Calculated properties

Crystal & Space group & Method & Remark & Maximum zone-center phonon frequency (no LO-TO splitting) [cm⁻¹] \\
\hline
CsAg$_{3}$Se$_{2}$ & P$\bar{3}$m1, no. 164 & DFT-r2SCAN & without LO-TO splitting & 264 \\